PBE+D3(BJ) predicts that In3GaSe4 (P3m1, no. 156) (ε = +2% along [11-20], all other strain components zero) (remark: doubtful: the gap is so narrow that the bands may be inverted) has a mh* (harmonic average over directions) of 0.089 m_e.

LAK gives Mg2Cd2Se3Te (Cm, no. 8) (remark: doubtful) a mh* (harmonic average over directions) of 0.599 m_e.

PBE+D3(BJ) predicts that ReVS3Te (Pmn21, no. 31) (remark: doubtful: the gap is so narrow that the bands may be inverted) has a mh* (harmonic average over directions) of 1.369 m_e.

PBE predicts that Rb2N2O3Se2S (Pm, no. 6) ((001) in-plane biaxial strain of +1.6%, no out-of-plane cell relaxation) (remark: doubtful) has a mh* (harmonic average over directions) of 3.308 m_e.

r2SCAN+D3(BJ) gives 6H-SiC (+1.5% [0001] uniaxial strain) a mh* (harmonic average over directions) of 0.672 m_e. Measurements on unstrained SiC (6H, P63mc) find a hole mass of 1 m_e.

r2SCAN predicts that TiSiO4 (Pnc2, no. 30) (biaxially strained by -3% in the (001) plane) has a mh* (harmonic average over directions) of 1.545 m_e.

PBE+D3(BJ) gives CsPbClBr2 (P4/mmm, no. 123) a mh* (harmonic average over directions) of 0.158 m_e.

PBE predicts that cerussite (PbCO3) (Pnma, no. 62) (biaxially strained by +2% in the (001) plane) (remark: doubtful) has a mh* (harmonic average over directions) of 3.435 m_e.

PBE gives BaCdFeH6 (F-43m, no. 216) (remark: doubtful) a mh* (harmonic average over directions) of 7.236 m_e.

GLLB-SC predicts that CdZn3S3Se (P3m1, no. 156) has a mh* (harmonic average over directions) of 0.417 m_e.

PBE gives Ba2ZrTiO6 (Pmm2, no. 25) (biaxially strained by -1% in the (001) plane) (remark: doubtful) a mh* (harmonic average over directions) of 1.238 m_e.

r2SCAN gives HfSiC2 (R3m, no. 160) (remark: doubtful) a mh* (harmonic average over directions) of 1.134 m_e.

LAK predicts that PbGeSiO6 (P2, no. 3) has a mh* (harmonic average over directions) of 2.942 m_e.

PBEsol predicts that Al6N5P (Cm, no. 8) (remark: doubtful) has a mh* (harmonic average over directions) of 0.391 m_e.

r2SCAN predicts that tetragonal Ruddlesden-Popper Sr3Hf2O7 (biaxially strained by -1.6% in the (001) plane) has a mh* (harmonic average over directions) of 1.426 m_e, a strain energy of 8.150 meV/atom and an average in-plane stress (tensile positive) of -5.760 GPa.

WC gives ScInN2 (R-3m, no. 166) a mh* (harmonic average over directions) of 0.402 m_e.